| Formula | Symmetry | System | Method | Remark | Result |
|---|---|---|---|---|---|
| C$_{10}$H$_{4}$F$_{2}$O$_{2}$Se | No. 62 | - | HSE06+D3 | - | theoretical density 2.019 g/cm3; ⟨d$_{NN}$⟩ 1.265 Å; lattice parameter a 20.16 Å; b 11.44 Å; unit-cell parameter c 3.894 Å; ⟨d⟩ from the Se site to its 2 NNs 1.850 Å |
| cubic perovskite SrTaO$_{3}$ | No. 221 | biaxially strained by +4.5% in the (110) plane, cell otherwise fixed | GGA-PBEsol | - | DOS near E$_{F}$ (about ±0.2 eV) 0.255 states/eV per atom; strain energy per atom 64.52 meV per atom; average in-plane stress (tensile positive) 15.96 GPa |
| PbGeSi$_{4}$N$_{8}$ | No. 82 | - | GGA-PBEsol | - | effective mass of electrons 0.40 mₑ |
| HfTaMoS$_{6}$ | No. 146 | - | mBEEF | doubtful: it includes the strain energy of another functional's geometry | heat of formation -1.08 eV atom⁻¹ |
| TiIr$_{2}$ | No. 65 | - | PET-MAD-S 1.6 (machine-learned potential) | - | bulk modulus B 248 GPa |
| delta-tungsten mononitride | - | uniaxial strain ε = +1.5% along [0001] | r²SCAN | - | mean ε$_{trans}$ -0.516 % |
| ordered BaS$_{0.5}$Te$_{0.5}$ | No. 129 | - | HSE | - | calculated lowest direct band-gap energy E$_{dir}$ 2.589 eV |
| cesium hexafluorobromate(V) | No. 166 | - | GGA-PBEsol | - | G$_{VRH}$ 4.88 GPa; E$_{Hill}$ 12.81 GPa; stiffness matrix element C11 18.95 GPa; stiffness matrix element C12 7.56 GPa; stiffness matrix element C13 7.39 GPa |
| Mg$_{3}$TiRh$_{4}$ | No. 123 | [001] axis strained by +3.6%, remaining dimensions unchanged | r2SCAN-L | doubtful | strain energy per atom 9.679 meV per atom |
| Ta3Ru | Pm-3n | - | r²SCAN | - | DOS near E$_{F}$ (about ±0.2 eV) 0.605 states/eV per atom; G$_{VRH}$ 101.3 GPa; E$_{Hill}$ 267.0 GPa; stiffness matrix element C11 464.5 GPa; stiffness matrix element C12 133.5 GPa; stiffness matrix element C44 72.14 GPa |
| CuFeBr$_{2}$I$_{2}$ | No. 1 | - | HSE | - | longest Cu bond length in the first coordination shell 2.609 Å |
| HgCd3TeSe3 | R3m | - | LDA | - | heat of formation -0.41 eV atom⁻¹ |
| PbTiGeO$_{5}$ | No. 15 | at a pressure of 16 GPa | GGA-PBEsol | - | photon energy at which the absorption coefficient reaches 10 μm⁻¹ 2.565 eV; power reflection coefficient at 589 nm 23.66 %; refractive index at a wavelength of 589 nm 2.893; k at 589 nm 0.059; refractive index at a wavelength of 193 nm 2.070; k at 193 nm 1.224 |
| MgCd$_{4}$S$_{3}$Te$_{2}$ | No. 160 | - | GGA-PBEsol | - | V/N 28.1 Å³ per atom |
| HfTaNbWSi$_{2}$ | No. 38 | - | HSE | - | calculated band gap E$_{g}$ 0.00 eV |
| TaRuCoGa | No. 216 | biaxial ε$_{∥}$ = +2%, (111) plane | HISS | - | DOS near E$_{F}$ (about ±0.2 eV) 0.235 states/eV per atom; spin polarisation near the Fermi level 99.76 %; largest local magnetic moment (spin contribution) 1.609 μ_B |